| compound | system | method | remark | ¹⁷O isotropic hfcc [MHz] | smallest-magnitude principal value of the ¹⁷O hyperfine tensor [MHz] | intermediate-magnitude principal component of the oxygen-17 hyperfine interaction [MHz] | ¹⁷O HFC tensor principal value of greatest magnitude [MHz] |
|---|---|---|---|---|---|---|---|
| InGaZnO4 (amorphous, low density, 5.24 g/cm³) | O atom (neighbours Ga at 1.85 Å (which has 4 O), Zn at 1.96 Å (3 O), Ga at 1.97 Å (5 O); 3.08 Å from the defect) at an O vacancy holding one H (charge 0; as H on metal; the missing O was bonded to 2 In and 2 Zn; nearest metals In at 2.0 Å, Zn at 2.2 Å, Zn at 2.2 Å, In at 2.2 Å and Ga at 2.7 Å) | r2SCAN | not checked against measurements; a learned potential made the glass; it may ionize in a larger cell; this form is never the stable one in HSE06 | -72.8 | -61.2 | -61.3 | -95.9 |
| non-crystalline Ga-Zn oxide of metal composition Ga:Zn = 1:1 | O atom (neighbours Ga at 1.85 Å (which has 4 O), Zn at 1.87 Å (3 O), Zn at 1.95 Å (4 O); 3.61 Å from the defect) at an O vacancy holding one H (charge 0; as H on metal; the missing O was bonded to 2 Ga and 2 Zn; nearest metals Ga at 1.7 Å, Ga at 1.9 Å, Zn at 2.2 Å, Zn at 2.4 Å and Zn at 3.5 Å) | LAK on r2SCAN geometries | not checked against measurements; a learned potential made the glass; this form is never the stable one in HSE06 | -62.7 | -52.2 | -52.3 | -83.7 |
| amorphous In-Ga-Zn oxide (In:Ga:Zn = 1:3:2) | O atom (neighbours Ga at 1.86 Å (which has 3 O), In at 2.08 Å (4 O), In at 2.15 Å (5 O); 2.6 Å from the defect) at an O vacancy holding one H (charge 0; as H on metal; the missing O was bonded to 1 In and 2 Ga; nearest metals Ga at 1.7 Å, In at 2.2 Å, Ga at 2.8 Å, Ga at 2.8 Å and Ga at 3.3 Å) | LAK on r2SCAN geometries | not checked against measurements; a learned potential made the glass; this form is never the stable one in HSE06 | -52.8 | -39.8 | -40.0 | -78.7 |
| non-crystalline Ga-Zn oxide of metal composition Ga:Zn = 5:1 | O atom (neighbours Ga at 1.85 Å (which has 4 O), Ga at 1.86 Å (3 O), Ga at 1.89 Å (4 O); 2.87 Å from the defect) at an O vacancy holding one H (charge 0; as H on metal; the missing O was bonded to 3 Ga; nearest metals Ga at 1.6 Å, Ga at 1.7 Å, Ga at 2.3 Å, Ga at 3.3 Å and Ga at 3.4 Å) | HSE06 on r2SCAN geometries | not checked against measurements; a learned potential made the glass; this form is never the stable one in HSE06 | -49.0 | -43.8 | -44.2 | -59.0 |
| non-crystalline Ga-Zn oxide of metal composition Ga:Zn = 1:5 | O atom (neighbours Ga at 1.85 Å (which has 4 O), Zn at 1.96 Å (3 O), Zn at 2.00 Å (4 O), Zn at 2.01 Å (4 O); 5.38 Å from the defect) at an O vacancy holding one H (charge 0; as H on metal; the missing O was bonded to 4 Zn; nearest metals Zn at 1.8 Å, Zn at 1.9 Å, Zn at 2.1 Å, Zn at 2.4 Å and Zn at 3.6 Å) | LAK on r2SCAN geometries | not checked against measurements; a learned potential made the glass; this form is never the stable one in HSE06 | -49.8 | -40.3 | -40.5 | -68.8 |
| amorphous mixed oxide of indium, gallium and zinc in the atomic proportions 1:2:1 | O atom (neighbours Ga at 1.84 Å (which has 3 O), Ga at 1.86 Å (4 O), Zn at 2.05 Å (5 O); 2.75 Å from the defect) at an O vacancy holding one H (charge 0; as H on metal; the missing O was bonded to 2 Ga and 1 Zn; nearest metals Ga at 1.7 Å, Ga at 1.9 Å, Zn at 2.6 Å, Ga at 3.0 Å and Ga at 3.2 Å) | LAK on r2SCAN geometries | not checked against measurements; a learned potential made the glass; it may ionize in a larger cell; this form is never the stable one in HSE06 | -41.8 | -31.2 | -31.7 | -62.5 |
| amorphous In-Zn oxide (In:Zn = 1:1) | O atom (neighbours Zn at 1.86 Å (which has 3 O), In at 2.06 Å (5 O), In at 2.22 Å (6 O); 3.01 Å from the defect) at an O vacancy with one H 2.7 Å away (charge 0; as H on metal; the missing O was bonded to 2 In and 1 Zn; the metals nearest to the vacant site are In at 1.7 Å, Zn at 2.1 Å, In at 2.2 Å, In at 3.1 Å and Zn at 3.7 Å) | LAK on r2SCAN geometries | not checked against measurements; a learned potential made the glass; this form is never the stable one in HSE06 | -14.4 | -8.5 | -8.7 | -26.0 |
| Ga2O3 in the amorphous state | O atom (neighbours Ga at 1.84 Å (which has 5 O), Ga at 1.90 Å (3 O), Ga at 2.04 Å (5 O); 3.22 Å from the defect) at an O vacancy holding one H (charge 0; as H on metal; the missing O was bonded to 3 Ga; nearest metals Ga at 1.9 Å, Ga at 2.1 Å, Ga at 2.3 Å, Ga at 3.1 Å and Ga at 3.1 Å) | r2SCAN | not checked against measurements; a learned potential made the glass; this form is never the stable one in HSE06 | -139 | -126 | -127 | -165 |
| amorphous mixed oxide of indium, gallium and zinc in the atomic proportions 3:2:1 | O atom (neighbours Ga at 1.85 Å (which has 3 O), Zn at 1.93 Å (4 O), In at 2.11 Å (5 O); 3.3 Å from the defect) at an O vacancy holding one H (charge 0; as H on metal; the missing O was bonded to 2 In, 1 Ga and 1 Zn; nearest metals Zn at 1.9 Å, Ga at 2.0 Å, In at 2.5 Å, In at 3.0 Å and In at 3.6 Å) | HSE06 on r2SCAN geometries | not checked against measurements; a learned potential made the glass; it may ionize in a larger cell; this form is never the stable one in HSE06 | -113 | -102 | -103 | -133 |